DFT results

crystal, symmetry, case, functional, remark, result
TiTaAl4, Cmcm, "(010) surface, 12.2 Å film", PBEsol, doubtful, electronic density of states near the Fermi level (within about 0.2 eV) 0.450 states/eV per atom
ordered Hf0.75Ti0.25Bi, Pmmn, "two-dimensional crystal, number of layers: 2", rVV10, doubtful, electronic density of states near the Fermi level (within about 0.2 eV) 0.670 states/eV per atom
MgNi4As2(001) surface, P42/mnm, slab thickness = 3.7 Å, r2SCAN, -, electronic density of states near the Fermi level (within about 0.2 eV) 0.928 states/eV per atom
Ag4CuS2(0001) surface, R-3m, slab thickness = 14.2 Å, PBEsol, "doubtful: the average over energy may be far from the value at the Fermi level itself, and can even change the other way", electronic density of states near the Fermi level (within about 0.2 eV) 0.364 states/eV per atom
BaPd2InAl(100) surface, P4/nmm, slab thickness = 4.6 Å, HSE06, doubtful, electronic density of states near the Fermi level (within about 0.2 eV) 0.454 states/eV per atom
Mg3La2Co2(100) surface, C2/m, slab thickness = 9.9 Å, PBEsol, -, electronic density of states near the Fermi level (within about 0.2 eV) 0.845 states/eV per atom; spin polarisation in the vicinity of the Fermi level 5.16 %; maximum site-projected spin moment 0.160 Bohr magnetons
Nb2W, -, "(001) film, about 10 Å thick, with Ta for the outermost Nb", optPBE-vdW, -, electronic density of states near the Fermi level (within about 0.2 eV) 1.106 states/eV per atom
PtCu4(001) surface, I4/m, slab thickness = 5.5 Å, r2SCAN+SOC, -, electronic density of states near the Fermi level (within about 0.2 eV) 0.364 states/eV per atom
TaW2Mo8, C2/m, "(110) surface, 12.4 Å film", PBEsol, -, electronic density of states near the Fermi level (within about 0.2 eV) 0.742 states/eV per atom
Yb5Si3(10-11) surface, P63/mcm, slab thickness = 11.9 Å, HSE06, -, electronic density of states near the Fermi level (within about 0.2 eV) 0.445 states/eV per atom
Y2C(11-20) surface, P-3m1, slab thickness = 3.5 Å, r2SCAN+SOC, doubtful, electronic density of states near the Fermi level (within about 0.2 eV) 1.047 states/eV per atom
Ba5CaMg4, P4/mmm, "(101) surface, 4.2 Å film", r2SCAN+SOC, -, electronic density of states near the Fermi level (within about 0.2 eV) 1.870 states/eV per atom
Zr2FeSi2(100) surface, P4/mbm, slab thickness = 9.2 Å, BEEF-vdW, -, electronic density of states near the Fermi level (within about 0.2 eV) 0.728 states/eV per atom
Ca5ZnIn4, -, "(110) film, about 8 Å thick, with Tl for the outermost In", PBEsol, -, electronic density of states near the Fermi level (within about 0.2 eV) 0.766 states/eV per atom
CsCl-type TmAu, -, -, optPBE-vdW, -, electronic density of states near the Fermi level (within about 0.2 eV) 4.073 states/eV per atom; mean magnitude of the group velocity on the Fermi surface 1.112 10⁵ m/s; spin polarisation in the vicinity of the Fermi level -84.63 %; maximum site-projected spin moment 1.308 Bohr magnetons
TiAuZn2(110) surface, F-43m, slab thickness = 11.0 Å, PBEsol, -, electronic density of states near the Fermi level (within about 0.2 eV) 0.489 states/eV per atom